Calculated properties

DFT (r2SCAN) run on tetragonal AgPt [#123], periodic 3/3 multilayer finished: D_calc = 15.58 g/cm^3, mean distance to the closest neighbouring atom = 2.792 Å, unit-cell parameter a = 2.798 Å, c = 12.37 Å, mean bond length at the Ag site for 12-fold coordination = 2.868 Å, mean bond length at the Pt site for 12-fold coordination = 2.808 Å
DFT (PBEsol) run on rhombohedral AgNO3 [#167] finished: D_calc = 4.440 g/cm^3, mean distance to the closest neighbouring atom = 1.496 Å, unit-cell parameter a = 5.094 Å, c = 16.96 Å, shortest distance between silver and a neighbouring atom = 2.407 Å; vs measured: a = 5.168, c = 16.903 Å (calcite type, 423 K); AgNO3 (orthorhombic, Pbca): density = 4.35 g/cm³
rVV10 run on triclinic CsTaOI3Br [#1] finished: D_calc = 5.608 g/cm^3, mean distance to the closest neighbouring atom = 2.618 Å, unit-cell parameter a = 3.983 Å, lattice parameter b = 7.319 Å, c = 8.896 Å, mean radius of the first coordination shell around the iodine site = 2.813 Å
DFT (r2SCAN) run on cubic LaZn4Pd [#216] finished: D_calc = 7.978 g/cm^3, mean distance to the closest neighbouring atom = 2.777 Å, unit-cell parameter a = 7.501 Å, average Zn-site bond length (6 nearest neighbors) = 2.652 Å
DFT (r2SCAN) run on orthorhombic Pt2CuZn [#65] finished: D_calc = 15.64 g/cm^3, mean distance to the closest neighbouring atom = 2.640 Å, unit-cell parameter a = 5.632 Å, lattice parameter b = 6.908 Å, c = 2.833 Å, average Cu-site bond length (12 nearest neighbors) = 2.701 Å
DFT (r2SCAN) run on orthorhombic MoRh [#65] finished: D_calc = 11.40 g/cm^3, mean distance to the closest neighbouring atom = 2.729 Å, unit-cell parameter a = 3.856 Å, lattice parameter b = 3.862 Å, c = 3.892 Å, mean radius of the first coordination shell around the molybdenum site = 2.736 Å
DFT (PBEsol) run on GeSi7 [R3m] finished: D_calc = 2.750 g/cm^3, mean distance to the closest neighbouring atom = 2.355 Å, unit-cell parameter a = 3.860 Å, c = 37.81 Å, average Ge-site bond length (4 nearest neighbors) = 2.382 Å
hybrid DFT (HSE06) run on Na2Ga2S3Se [C2] finished: D_calc = 3.123 g/cm^3, mean distance to the closest neighbouring atom = 2.420 Å, unit-cell parameter a = 11.30 Å, lattice parameter b = 6.324 Å, c = 6.404 Å, lattice parameter β (conventional cell) = 123.1 degrees